Simulation summary

gaseous SnH2(iPr), name: dihydrido(isopropyl)tin
functional: PBE0-D3(BJ)//ωB97X-D3(BJ)
remark: not checked against measurements
vertical ionization energy: 7.62 eV
IP_ad: 6.91 eV
vertical electron affinity: 1.12 eV
AEA: 1.72 eV
anion vertical electron detachment energy (VEDE): 2.10 eV

gaseous TiCl(NH3), name: amminechlorotitanium
functional: PBE0-D3(BJ)//ωB97X-D3(BJ)
remark: not checked against measurements; a ground state's spin is unsure
vertical ionization energy: 6.18 eV
IP_ad: 5.88 eV
vertical electron affinity: 0.58 eV
AEA: 0.64 eV

gaseous SbOF3, name: trifluorooxoantimony
functional: PBE0-D3(BJ)//ωB97X-D3(BJ)
remark: not checked against measurements
vertical ionization energy: 12.06 eV
IP_ad: 11.45 eV
vertical electron affinity: 1.86 eV
AEA: 2.95 eV
anion vertical electron detachment energy (VEDE): 4.42 eV

gaseous CHF2O, name: difluoromethoxy radical
functional: CCSD(T)//ωB97X-D3(BJ)
remark: not checked against measurements
vertical ionization energy: 13.32 eV
adiabatic ionisation energy to the rearranged cation: 7.35 eV
vertical electron affinity: 3.15 eV
anion vertical electron detachment energy (VEDE): 4.48 eV

gaseous ZrF4(C2H4), name: (ethylene)tetrafluorozirconium
functional: PBE0-D3(BJ)//ωB97X-D3(BJ)
remark: not checked against measurements
vertical ionization energy: 11.48 eV
adiabatic IP (cation fragments into a weakly bound complex): 10.03 eV
AEA: 1.23 eV
anion vertical electron detachment energy (VEDE): 2.72 eV

gaseous TaCl(OH), name: chloro(hydroxo)tantalum
functional: ωB97M-V//ωB97X-D3(BJ)
remark: not checked against measurements; a ground state's spin is unsure
vertical ionization energy: 7.54 eV
IP_ad: 7.20 eV
vertical electron affinity: 1.20 eV
AEA: 1.23 eV
anion vertical electron detachment energy (VEDE): 1.26 eV

gaseous PhNHMe, name: N-methylaniline
functional: B2GP-PLYP-D3(BJ)//ωB97X-D3(BJ)
vertical ionization energy: 7.65 eV
IP_ad: 7.40 eV

gaseous Sc(NCO)3, name: tris(isocyanato)scandium
functional: ωB97M-V//ωB97X-D3(BJ)
remark: not checked against measurements
vertical ionization energy: 10.86 eV
IP_ad: 10.41 eV
vertical electron affinity: 1.55 eV
AEA: 1.96 eV
anion vertical electron detachment energy (VEDE): 2.38 eV

gaseous SH(OEt), name: ethoxohydridosulfur
functional: CCSD(T)//ωB97X-D3(BJ)
remark: not checked against measurements
vertical ionization energy: 9.47 eV
IP_ad: 8.72 eV
AEA: 0.23 eV
anion vertical electron detachment energy (VEDE): 2.26 eV

gaseous AsO2Br, name: bromodioxoarsenic
functional: B2GP-PLYP-D3(BJ)//ωB97X-D3(BJ)
remark: not checked against measurements
vertical ionization energy: 11.92 eV
IP_ad: 11.36 eV
vertical electron affinity: 1.50 eV
AEA: 2.98 eV
anion vertical electron detachment energy (VEDE): 3.87 eV

gaseous Si(OtBu)3, name: tris(tert-butoxo)silicon
functional: ωB97M-V//ωB97X-D3(BJ)
remark: not checked against measurements
vertical ionization energy: 6.78 eV
IP_ad: 5.23 eV
vertical electron affinity: 0.29 eV
AEA: 1.42 eV
anion vertical electron detachment energy (VEDE): 2.21 eV

gaseous W(vinyl)Cl5, name: pentachloro(vinyl)tungsten
functional: r2SCAN-D4//ωB97X-D3(BJ)
remark: not checked against measurements
vertical ionization energy: 9.70 eV
adiabatic ionisation energy to the rearranged cation: 7.64 eV
vertical electron affinity: 3.24 eV
AEA: 3.56 eV
anion vertical electron detachment energy (VEDE): 3.66 eV

gaseous IBr, name: iodine monobromide
functional: CCSD(T)//ωB97X-D3(BJ)
remark: not checked against measurements
vertical ionization energy: 9.68 eV
IP_ad: 9.69 eV
AEA: 2.48 eV

gaseous SnF4, name: tin tetrafluoride
functional: r2SCAN-D4//ωB97X-D3(BJ)
remark: not checked against measurements
vertical ionization energy: 14.17 eV
IP_ad: 13.62 eV
vertical electron affinity: 1.49 eV
AEA: 2.55 eV
anion vertical electron detachment energy (VEDE): 3.89 eV

gaseous P(OEt)3, name: triethoxyphosphine
functional: PBE0-D3(BJ)//ωB97X-D3(BJ)
remark: not checked against measurements
vertical ionization energy: 8.70 eV
IP_ad: 7.65 eV

gaseous GeHCl, name: chlorogermylene
functional: B2GP-PLYP-D3(BJ)//ωB97X-D3(BJ)
vertical ionization energy: 9.58 eV